## orthorhombic Zn2HgMgTe4 [Amm2, #38]
PET-MAD-S 1.6 (machine-learned potential) results
shear modulus (Hill average): 18.37 GPa
Young's modulus (Hill average): 48.11 GPa
Poisson's ratio (Hill average): 0.309
longitudinal speed of sound in a polycrystal: 3.409 km/s
transverse speed of sound in a polycrystal: 1.792 km/s
elastic Debye temperature: 189.1 K

## monoclinic Y2CaBaO8 [Cm, #8]
MACE-MPA-0 (machine-learned potential) results
shear modulus (Hill average): 25.00 GPa
Young's modulus (Hill average): 66.71 GPa
Poisson's ratio (Hill average): 0.334
longitudinal speed of sound in a polycrystal: 4.832 km/s
transverse speed of sound in a polycrystal: 2.412 km/s
elastic Debye temperature: 322.7 K

## rhombohedral GeSi5 [R32, #155]
DFT (PBEsol) results
shear modulus (Hill average): 58.80 GPa
Young's modulus (Hill average): 144.8 GPa
elastic constant C11: 178.6 GPa
elastic constant C12: 51.49 GPa
elastic constant C13: 36.35 GPa

## cubic Cs2TeBr6 [Fm-3m, #225], lattice fixed to that of Cs2TeI6
r2SCAN meta-GGA results
shear modulus (Hill average): 1.19 GPa
Young's modulus (Hill average): 2.74 GPa
elastic constant C11: 4.68 GPa
elastic constant C12: -0.34 GPa
elastic constant C44: 0.68 GPa

## tetragonal Cu12WMg3 [P4/mmm, #123]
SevenNet-l3i5 (machine-learned potential) results
shear modulus (Hill average): 36.56 GPa
Young's modulus (Hill average): 100.2 GPa
elastic constant C11: 155.8 GPa
elastic constant C12: 117.5 GPa
elastic constant C13: 115.7 GPa
elastic constant C33: 147.1 GPa

## Cu4In3Sn3 [P3m1]
PET-OMat-S (machine-learned potential) results
shear modulus (Hill average): 20.89 GPa
Young's modulus (Hill average): 56.63 GPa
elastic constant C11: 86.96 GPa
elastic constant C12: 57.76 GPa
elastic constant C13: 48.53 GPa
elastic constant C33: 104.3 GPa

## trigonal Ga3In3N5As [P3m1, #156]
SevenNet-0 (machine-learned potential) results
shear modulus (Hill average): 32.57 GPa
Young's modulus (Hill average): 86.63 GPa
elastic constant C11: 124.8 GPa
elastic constant C12: 60.94 GPa
elastic constant C13: 60.92 GPa
elastic constant C33: 151.4 GPa

## monoclinic ordered Ba0.5Sr0.5O2 [C2/m, #12]
DFT (PBEsol) results
shear modulus (Hill average): 29.24 GPa
Young's modulus (Hill average): 75.23 GPa
median energy of the optical transitions: 9.319 eV
Poisson's ratio (Hill average): 0.286
longitudinal speed of sound in a polycrystal: 4.340 km/s

## cubic In4Ir [Im-3m, #229]
PET-OMat-S (machine-learned potential) results
shear modulus (Hill average): 29.78 GPa
Young's modulus (Hill average): 77.54 GPa
elastic constant C11: 103.2 GPa
elastic constant C12: 46.29 GPa
elastic constant C44: 30.69 GPa
Poisson's ratio (Hill average): 0.302

## body-centered cubic Nb
r2SCAN meta-GGA results
remark: doubtful
shear modulus (Hill average): 27.51 GPa
Poisson's ratio (Hill average): 0.426
longitudinal speed of sound in a polycrystal: 4.990 km/s
transverse speed of sound in a polycrystal: 1.791 km/s
elastic Debye temperature: 231.2 K
experimental value: shear modulus = 39 GPa (bcc), Poisson's ratio = 0.38 (bcc, 293 K), longitudinal speed of sound = 5.1 km/s (298 K), transverse speed of sound = 2100 m/s, or 2.1 km/s (bcc), Debye temperature = 268 K (single crystal, from elastic constants, from VRH-averaged elastic constants)

## orthorhombic Cd2HgTe3 [Imm2, #44]
DFT (PBEsol) results
shear modulus (Hill average): 14.04 GPa
Young's modulus (Hill average): 37.87 GPa
Poisson's ratio (Hill average): 0.348
longitudinal speed of sound in a polycrystal: 3.045 km/s
transverse speed of sound in a polycrystal: 1.468 km/s
elastic Debye temperature: 151.2 K

## rhombohedral AmAs [R-3m, #166]
DFT (PBEsol) results
remark: not the ground state
shear modulus (Hill average): 41.52 GPa
Young's modulus (Hill average): 103.6 GPa
elastic constant C11: 124.8 GPa
elastic constant C12: 29.73 GPa
elastic constant C13: 53.35 GPa
elastic constant C33: 93.75 GPa

## cubic Cu4AuLa [F-43m, #216]
MACE-MPA-0 (machine-learned potential) results
shear modulus (Hill average): 30.00 GPa
Young's modulus (Hill average): 81.15 GPa
elastic constant C11: 125.7 GPa
elastic constant C12: 74.57 GPa
elastic constant C44: 33.38 GPa
Poisson's ratio (Hill average): 0.352

## La2Pt2In [P4/mbm]
DFT (PBEsol) results
shear modulus (Hill average): 33.24 GPa
Young's modulus (Hill average): 89.14 GPa
elastic constant C11: 122.8 GPa
elastic constant C12: 75.28 GPa
elastic constant C13: 78.52 GPa
elastic constant C33: 130.1 GPa

## B1 BaO
PET-OMat-S (machine-learned potential) results
shear modulus (Hill average): 37.26 GPa
Young's modulus (Hill average): 94.47 GPa
elastic constant C11: 120.2 GPa
elastic constant C12: 41.52 GPa
elastic constant C44: 35.94 GPa
Poisson's ratio (Hill average): 0.268
experimental value: shear modulus = 36.7 GPa (rock salt, 280 K, adiabatic, Hill average of single-crystal constants, ultrasonic pulse), C11 = 126 GPa, C12 = 50 GPa, C44 = 33.68 GPa (rock salt, 298 K), Poisson's ratio = 0.287 (rock salt, 296 K, adiabatic, Hill average of single-crystal constants, ultrasonic pulse)

## monoclinic ordered Ta0.5Nb0.5N [Pm, #6], Pm ordering, 42% unlike pairs
SevenNet-0 (machine-learned potential) results
shear modulus (Hill average): 78.30 GPa
Young's modulus (Hill average): 215.1 GPa
highest zone-centre vibration of the computed cell: 601.4 cm⁻¹
energy relative to the Pmm2 order with 25% unlike pairs: 2.721 meV/atom
Poisson's ratio (Hill average): 0.374
longitudinal speed of sound in a polycrystal: 6.014 km/s